Computed values

BEEF-vdW on rescaled rev-vdW-DF2 geometries predicts that one Rh atom filling a single Si vacancy 0.6 Å beneath the Co/Si-terminated (100) facet of CoSi (remark: the same calculation in rev-vdW-DF2 missed its lab check on pure metals; the clean slab may be magnetic) has an E_f(Rh_Si) with respect to solid Rh and Si of 1.59 eV.
G0W0@r2SCAN + r2SCAN relaxation energies gives the Pd_i defect in zinc-blende ZnSe [F-43m, No. 216] (remark: a lower state may be missing; less sure for a partly filled d or f shell; the host's gap may be too narrow; not converged with the cell's size; not checked against measurements) a donor level (1+/0) above E_v of 0.92 eV.
PBEsol ΔSCF on r2SCAN+rVV10 geometries predicts that a C atom (in CH3; bonded to 3 H, and to Ru of the surface) of the adsorbed product of the step InMe3 → InMe2* + Me* on Ru(0001), with a quarter layer of O in hcp hollows (2×2) (coverage 0.99 per nm²) (remark: its lab check passed, but had no case like this; the product may have lower forms) has a binding energy of the C 1s photoemission line (zero at the Fermi level, calibrated using one measured line) of 283.24 eV.
HSE06 ΔSCF predicts that a Hf atom (bonded to 7 O at 2.04 to 2.48 Å; 4.6 Å from the defect's centre; 1.2 Å into the monoclinic HfO2 from the interface) at interstitial H (charge +1; 0.6 Å into the amorphous SiO2 from the interface) in a stack of m-HfO2(001) on a-SiO2 (remark: atoms' shifts narrowly missed their lab check; one small model of the interface; the frozen core made Hf's shifts 21% too large in test molecules) has a Hf 4f CLS vs. the same atom with the defect absent of 0.31 eV.
r2SCAN+rVV10 predicts that polar orthorhombic ZrO2 (space group Pca2_1) with 6.25% of the cations replaced by Ba and 12.5% by Nb (zero stress, single Zr26Nb4Ba2O64 SQS cell, homogeneous polarization switching with polar and spacer layers interchanged) (remark: this method missed its lab check; real films switch at far lower fields) has a forward intrinsic coercive field (maximum-slope estimate from the switching path) of 9.6 MV/cm and a backward-switching intrinsic E_c, from the steepest gradient of the energy–polarization path of 7.6 MV/cm.
DD-PBE0 on HSE06 geometries predicts that a H_i-Y_Hf pair in HfZrO4 [Pc, No. 7] (polar orthorhombic phase, Hf and Zr in alternate (001) planes, charge -1, spin 1/2, about C1 symmetry, nucleus: O with 2 Zr at 2.11 to 2.30 Å and 2 Hf at 2.13 to 2.20 Å, 2.3 Å from the atom with the most spin) (remark: this charge is never the stable one) has an a_iso(¹⁷O) of -7.18 MHz, a ¹⁷O dipolar hyperfine coupling T (A∥ = a_iso + 2T) of -3.19 MHz, a nuclear quadrupole coupling constant of ¹⁷O of -1.14 MHz and a Voronoi spin population of the atom of 0.032 electrons.
ωB97M-V/C-PCM//B3LYP-D4 gives the aqueous cleavage of the Si-Sb bond of SiH2(OH)-SbH2 (a cluster model of antimony-doped silicon) by OH⁻ with N(CH3)4⁺ (1 M pre-complexed etchant, +3 explicit H2O, direct reaction, no adduct formed) (remark: this method missed its lab check) a relative Gibbs energy of the pre-reactive complex (25 °C, separated reactants as zero) of -25.7 kJ mol⁻¹, a Gibbs energy of the first transition state relative to the separated reactants (Si-O forms, Si-Sb breaks and 2 H transfers, 25 °C) of 20.2 kJ/mol, a relative free energy of the post-cleavage intermediate carrying a new group on its center (25 °C, sum of isolated reactants set to zero) of -76.7 kJ mol⁻¹, a ΔG‡(TS2, H transfer) measured from the separated reactants at 25 °C of -45.8 kJ mol⁻¹ and a G(product complex) − G(separated reactants) at 25 °C of -84.0 kJ mol⁻¹.
PBEsol on HSE06 geometries gives a Ta_Hf-In_Hf pair in monoclinic HfO2 [P21/c, No. 14] (charge +1, spin 1/2, about C1 symmetry, nucleus: In with 7 O at 2.11 to 2.37 Å, part of the defect, 2.2 Å from the atom with the most spin) (remark: the isotropic part lacks core polarization) an isotropic hyperfine coupling constant a_iso for ¹¹⁵In of -68.7 MHz and a ¹¹⁵In dipolar hyperfine coupling T (A∥ = A_iso + 2T) of -1.11 MHz.
RPBE on rescaled PBEsol geometries predicts that the [011]-oriented step edge on the (100) face of Ni [Fm-3m, No. 225] (obtained from the unreconstructed stepped (7 -1 1) surface with single-layer steps and 8.6 Å terraces) (remark: such dipoles came out smaller than the few measured ones) has a step-edge dipole p_step per unit cell along the step (positive if the work function drops) of 0.070 D.
ωB97M-V/SMD//B3LYP-D4 predicts that the reaction HF + SiH2(OH)(GeH3) → SiH2F(GeH3) + H2O in aqueous solution (pure water as a continuum only, non-dissociated solutes at 1 mol/L) (remark: checked against only a few measurements; the continuum hydrates HF too weakly) has a ΔG at 25 °C of -31.9 kJ mol⁻¹ and an electronic reaction energy of -41.3 kJ mol⁻¹.
r2SCAN on HSE06 geometries predicts that the Li_Ga defect in zinc-blende GaP (charge -1, spin 1/2, about C3v symmetry, nucleus: Ga with 4 P at 2.36 to 2.37 Å, 4.39 Å from the atom with the most spin, mean of 3 alike) (remark: the isotropic part lacks core polarization; in a test radical the isotropic part was over 25% off the all-electron value) has an isotropic hyperfine parameter a(⁶⁹Ga) of -13.4 MHz and a ⁶⁹Ga anisotropic hyperfine parameter b (A∥ = a + 2b) of -0.45 MHz.
r2SCAN with half a core hole gives an O atom (neighbours Ga at 1.83 Å (which has 4 O), Ga at 1.92 Å (5 O), Ga at 2.05 Å (5 O)) in amorphous Ga-Zn-O with Ga:Zn = 5:1 (defect-free, melt-quenched sample 6, broadened by 1 eV, energy scale aligned to the experimental peak of ZnO) (remark: not checked against measurements; a learned potential made the glass) an O K-edge σ_abs at peak 1 of 3 of 1.32 Mb, an O K-edge XAS peak cross-section (peak 2 of 3) of 0.68 Mb and a maximum cross-section of the 3rd of 3 peaks in the O K-edge absorption spectrum of 0.66 Mb.
r2SCAN on HSE06 geometries predicts that a vacancy of O next to a vacancy of Si in ZrSiO4 [I41/amd] (charge -1, spin 1/2, about C1 symmetry, nucleus: Si with 4 O at 1.62 to 1.63 Å, 5.49 Å from the atom with the most spin) (remark: this charge is never the stable one) has a Voronoi spin population of the atom of 0.000 electrons.
DFT-LDA predicts that the antipolar Pbca phase of Hf0.5Zr0.5O2 (film constrained in plane to the (101) net of the polar phase, biaxially strained by -1%, own lowest-energy orientation, alloy modeled by one Hf16Zr16O64 SQS) (remark: not checked against measurements) has a theoretical VBM–CBM gap of 4.00 eV.
DD-PBE0 on HSE06 geometries gives N on O's site next to Si on Zr's site in monoclinic ZrO2 [P21/c] (charge +2, spin 1/2, on the O site with 3 Zr at a mean 2.09 Å, about C1 symmetry, nucleus: O with 3 Zr at 2.05 to 2.13 Å, 2.66 Å from the atom with the most spin) an a_iso(¹⁷O) of -12.8 MHz, a ¹⁷O dipolar hyperfine coupling T (A∥ = a_iso + 2T) of -3.14 MHz, a nuclear quadrupole coupling constant of ¹⁷O of -0.85 MHz and a Voronoi spin population of the atom of 0.020 electrons.
LC-ωPBE-D3(BJ)/SMD//B3LYP-D4 gives the aqueous cleavage of the Ta-O bond of TaO(OH)2-OTaO(OH)2 (a cluster model of Ta2O5) by F⁻ (2 further explicit waters, etchant at 1 mol/L, a path on which the metal first binds the new group) (remark: this method missed its lab check; in ωB97M-V/SMD it lies below a neighboring minimum, so is no barrier from that side; includes the metal's uptake of water; the metal may hold too few waters; forms with a further bridge, which can be much lower, were left out) a Gibbs energy at 25 °C of the second transition state, where the tantalum–oxygen bond breaks, referenced to infinitely separated reactants of -48.6 kJ mol⁻¹.
r2SCAN+rVV10 gives Co_n (n = 2) on an α-cristobalite SiO2(101) slab carrying 4.9 surface NH2 groups/nm² (energetically best mounded or standing shape) (remark: the surface is metastable, as it has a lower form) a shortest Co-Co distance in the cluster of 2.17 Å, a distance to the nearest surface N atom of 2.03 Å, a net Bader charge of the cluster of -0.05 e, a Hirshfeld-partitioned net spin moment on the supported cluster of 4.1 μB and a cluster adhesion energy referenced to the unrelaxed gas-phase cluster in its supported shape (positive means bound) of 1.78 eV.
LAK on r2SCAN geometries predicts that Ta-doped InGaZnO4 (R3m, 11.1% of Ga sites substituted, 1.4×10²¹ cm⁻³) (Ga/Zn layer-ordered crystal, periodic neutral dopants on C_s sites, pristine r2SCAN cell, no SOC) (remark: not checked against measurements; another form is close in energy, and other methods may prefer it) has a ratio of free-electron concentration to dopant concentration of 2.
DFT (PBEsol) predicts that Zr on Pt's site at the 1/2⟨110⟩ 60° dislocation in Pt [Fm-3m] (Burgers vector 1/2⟨110⟩, line along ⟨110⟩, glide plane (111), one defect per 8.3 Å of line) has a nearest-neighbor distance of Zr in the bulk of 2.75 Å and a Löwdin charge of Zr in the bulk of 0.10 e.
RPBE ΔSCF on r2SCAN+rVV10 geometries gives a surface Ti atom (bonded to 3 O and 3 N, and to C of the adsorbate; 0.9 Å below the adsorbate-free surface's top heavy atom) beside intact adsorbed CF2 on TiN(111) slab capped by a complete O plane in place of the next N plane, with one O–H bond per three capping O atoms (θ = 1.08 nm⁻²) (remark: its lab check passed, but had no case like this; an idealized termination; at best metastable, as a reacted form is lower) a titanium 2p3/2 core-electron binding energy shift (ΔCEBE) from the same level in the substrate of 0.21 eV.
ωB97M-V//r2SCAN+rVV10 predicts that the reaction O-H* + Sn(iPr)(NMe2)3 → O-Sn(iPr)(NMe2)2* + HNMe2 (first ligand exchange) on hydroxylated β-Ga2O3(010), with 5.8 terminal OH and 5.8 bridging OH per nm² (1.37 nm² cell) (remark: not checked against measurements) has an adsorption energy before reaction (negative if bound) of -1.38 eV, an overall reaction energy, from separated reactants to separated products of -1.30 eV, an energy of the separated products relative to the separated reactants, at the best site found of -1.55 eV, a reaction energy from separated reactants to adsorbed products, before desorption of -1.68 eV and a ΔE_des of the gaseous product of 0.38 eV.
ωB97M-V/SMD//B3LYP-D4 with 12 explicit outer waters predicts that the formation of [Ta(C6H5O)(OH)5]⁻ and H2O from [TaO(OH)4(H2O)]⁻ and C6H6O in aqueous media (ligand, in any protonation state: phenolate) (remark: not checked against measurements, and ωB97M-V/SMD's mean absolute error on binding constants is 2.5 log units) has a log10(K_eq) at T = 25 °C of 3.3 and a standard reaction Gibbs energy at 25 °C of -18.7 kJ mol⁻¹.
ωB97M-V/SMD//B3LYP-D4 predicts that the cleavage of the Si–O bond by aqueous F⁻ in the Si(OSiH3)F2-OSiH3 cluster model of SiO2 (explicit solvation by 2 further H2O, 1 mol dm⁻³ etchant, by an associative mechanism) (remark: this method missed its lab check; in ωB97M-V/SMD it lies below a neighboring minimum, so is no barrier from that side) has a TS4 Gibbs energy ΔG referenced to the separate reactants at 25 °C (Si–O bond rupture) of 19.1 kJ mol⁻¹.
RPBE on rescaled r2SCAN geometries predicts that a freestanding 3.15-nm-thick (100)-oriented thin film of PtAl2 [Fm-3m, No. 225] (thickness 21 atomic layers, two Al-terminated surfaces, T = 300 K, I ∥ [011]) (remark: not checked against measurements) has a ballistic electrical conductance per unit transverse length of 30.1 G₀/nm, a ballistic electrical conductance divided by cross-section area of 0.733 ×10¹⁵ S/m², a bulk-normalized ballistic conductance per area of 0.846 and a conductivity normalised by its bulk value at the same constant τ of 0.756.